Computed values

We ran r2SCAN on LaRuSi3 in I4mm and found that its volume is 18 Å³/atom.

We ran DD-r2SCANH with spin-orbit coupling on zinc gallate in R3m and found that its calculated band gap is 5.0 eV.